Simulation summary

compound & space group & method & result \\
\hline
TlIn(CO$_{3}$)$_{2}$ & C2/c & r2SCAN & nearest neighbours (C–O) 1.28 Å; nearest neighbours (In–O) 2.13 Å; nearest neighbours (Tl–O) 2.74 Å \\
Na4ZnTeO6 & C2 & r2SCAN & volume 11.5 Å³ per atom \\
SrLaCuSe2S & Cmcm & r2SCAN+rVV10 & electron effective mass 0.66 electron masses \\
CaMg$_{4}$Ge$_{3}$ & P4/mmm & r2SCAN & electrons per atom (filled shells, Ge 4s) 1.6; band centre from the Fermi level (filled shells, Ge 4s) -8.95 eV; electrons per atom (filled shells, Ge 4p) 4.3; band centre from the Fermi level (filled shells, Ge 4p) -2.73 eV \\